Simulation summary

According to LDA, Hg4Sn2S5Te (P3m1) (at 2 GPa) has a density of states N(E) averaged over approximately E_F ± 0.4 eV of 0.248 states/eV per atom. According to GLLB-SC, GeSi5 (Pmma) (-2.4% uniaxial strain along [010]) has an orientationally averaged effective hole mass (harmonic average) of 0.219 m_0. At the PBE+D3(BJ) level, trigonal WTaS2Se2 (P3m1, No. 156) (biaxially strained by +1.5% in the (0001) plane) shows a cell volume per atom of 19.8 Å³ per atom. At the PBE+D3(BJ) level, ZrS2 (P-3m1) (-1% biaxial strain in the (0001) plane) shows a cell volume per atom of 21.4 Å³ per atom. At the PET-OMat-S (machine-learned potential) level, rhombohedral CdSnSbBi (R3m, No. 160) (biaxially strained by -0.75% in the (0001) plane) shows a cell volume per atom of 37.8 Å³ per atom. At the PBEsol level, hexagonal Pd4GeSi (P-6, No. 174) (biaxially strained by -1.5% in the (0001) plane) shows a cell volume per atom of 14.3 Å³ per atom. According to PBEsol, orthorhombic Pt3Pd (Pmmm, No. 47) has a density of states N(E) averaged over approximately E_F ± 0.2 eV of 1.804 states/eV per atom and an average band velocity magnitude at E_F of 3.065 10⁵ m/s. At the PBE level, ZrMoTi2Si4 (Pmm2) shows a cell volume per atom of 15.9 Å³ per atom. According to CHGNet 0.3.0 (machine-learned potential), CoCu (P-6m2) (+2% uniaxial strain along [11-20]) has a cell volume per atom of 11.5 Å³ per atom. According to LDA, Mo4SSeTe6 (P3m1) (-1.6% biaxial strain in the (0001) plane) has a cell volume per atom of 21.6 Å³ per atom. According to Tersoff (force field), rhombohedral GeSi7 (R3, No. 146) has a cell volume per atom of 18.6 Å³ per atom. According to PET-MAD-S 1.6+D3(BJ) (machine-learned potential), trigonal InB2N3 (P3m1, No. 156) has a cell volume per atom of 8.7 Å³ per atom. At the r²SCAN+rVV10 level, orthorhombic Ti3NbC2Si2 (Pmm2, No. 25) shows a density of states N(E) averaged over approximately E_F ± 0.2 eV of 0.590 states/eV per atom. According to PBEsol, K3Ca2SbO6 (Fddd) (-3.6% uniaxial strain along [010]) has a lattice parameter a of 7.295 Å, a length of lattice vector b of 9.469 Å, a c-axis lattice parameter of 20.20 Å, a D_calc of 3.953 g/cm³, a mean nearest-neighbour (NN) spacing of 2.222 Å and a shortest center-to-vertex distance in the Ca coordination polyhedron of 2.301 Å. According to PBE, trigonal Na3BrI2 (P-3m1, No. 164) (biaxially strained by +2% in the (0001) plane) has a lattice parameter a of 4.585 Å, a c-axis lattice parameter of 10.82 Å, a D_calc of 3.395 g/cm³, a mean nearest-neighbour (NN) spacing of 3.181 Å, a shortest center-to-vertex distance in the I coordination polyhedron of 3.251 Å and a longest I bond length in the first coordination shell of 3.252 Å. According to PBE, SiO2 (P3121) has a lowest ω_opt(Γ) (< 0 if imaginary) of 129.1 cm⁻¹. At the PBEsol level, monoclinic NiCo2RuSi8 (C2/m, No. 12) (3 GPa) shows a density of states N(E) averaged over approximately E_F ± 0.4 eV of 0.347 states/eV per atom. At the PBEsol level, In3Au (Fm-3m) shows a density of states N(E) averaged over approximately E_F ± 0.2 eV of 0.398 states/eV per atom. At the PBEsol level, HfZr3O8 (I-42m) (+1.5% uniaxial strain along [110]) shows a mean strain normal to the load axis of -0.495 %. According to PBEsol0, cubic perovskite potassium cadmium fluoride has a theoretical bandgap of 5.16 eV. According to PET-MAD-S 1.6 (machine-learned potential), tetragonal Ti11MgSi8 (P4/m, No. 83) (biaxially strained by -1.6% in the (001) plane) has a strain-induced change in total energy of 6.745 meV per atom and an avg. in-plane stress (+ = tension) of -4.537 GPa. According to PBEsol, monoclinic Co4MnW3P4 (Pm, No. 6) (biaxially strained by +0.8% in the (010) plane) has a total magnetic moment per atom of 0.30 μB per atom. At the PET-OMat-S (machine-learned potential) level, tetragonal Hg4MgSe5 (I-4m2, No. 119) shows a C44 of 21.91 GPa, a ν (Hill average) of 0.340, a longitudinal sound speed in the polycrystalline material of 3.016 km s⁻¹, a transverse wave speed c_T in a polycrystalline solid of 1.486 km s⁻¹ and a θ_D from elastic constants of 159.9 K. At the PBE level, tetragonal Ni6PtCo (P4/mmm, No. 123) (remark: doubtful: it includes the strain energy of another functional's geometry) shows a formation enthalpy of -0.01 eV per atom. According to r2SCAN, cubic PtMnSb (F-43m, No. 216) has a density of states N(E) averaged over approximately E_F ± 0.2 eV of 0.301 states/eV per atom, an average band velocity magnitude at E_F of 8.154 10⁵ m/s, an electron spin polarization in an energy window around E_F of 42.20 % and a max. atomic spin moment m_s of 4.120 μB. Measurements on it find an ordered moment of 4.02 μB (half-Heusler, for Mn, spin moment only, XMCD sum rules). According to r2SCAN, cubic Pb2CoTeO6 (Fm-3m, No. 225) (remark: not the ground state) has a total magnetic moment per atom of 0.30 μB per atom. At the rSCAN level, NiAl5 (C2/m) (+4.5% biaxial strain in the (001) plane) shows a theoretical bandgap of 0.00 eV. At the PBE level, WTiO4 (Cmmm) (+2% uniaxial strain along [010]) shows a cell volume per atom of 11.2 Å³ per atom. At the PBE+U level, orthorhombic TiSiO4 (titanium orthosilicate) (Cmmm, No. 65) shows an orientationally averaged effective hole mass (harmonic average) of 1.763 m_0. According to PBEsol, monoclinic NbV2TiO8 (Pm, No. 6) (biaxially strained by -2% in the (010) plane) has a density of states N(E) averaged over approximately E_F ± 0.4 eV of 0.371 states/eV per atom, an electron spin polarization in an energy window around E_F of 68.46 %, a max. atomic spin moment m_s of 1.131 μB, a strain-induced change in total energy of 9.660 meV per atom and an avg. in-plane stress (+ = tension) of -4.445 GPa. According to PBE+D3(BJ), orthorhombic HgSrPBr (Pmm2, No. 25) (+2% axial strain along [010] at fixed cross-section) has a mean nearest-neighbour (NN) spacing of 2.775 Å, a shortest center-to-vertex distance in the Br coordination polyhedron of 3.122 Å and a longest Br bond length in the first coordination shell of 3.168 Å. According to r2SCAN, rhombohedral InScN2 (R-3m, No. 166) (+1.5% uniaxial strain parallel to [0001]) has a cell volume per atom of 12.1 Å³ per atom.